## 4H-SiC (space group P63mc, hexagonal), Ge_C, 4H polytype, hexagonal (h) C site, neutral
r2SCAN results
Ge off-centering distance d_off: 0.00 angstrom

## α-Ga2O3 (space group R-3c, rhombohedral), Ge_Ga, charge +1
r2SCAN results
Ge off-centering distance d_off: 0.08 angstrom

## diamond cubic Si, Ge_Si, neutral
r2SCAN results
Ge off-centering distance d_off: 0.00 angstrom

## zinc-blende AlAs, Ge_As, charge -1
r2SCAN results
Ge off-centering distance d_off: 0.00 angstrom

## rutile SnO2, Ge_Sn, neutral
r2SCAN results
Ge off-centering distance d_off: 0.00 angstrom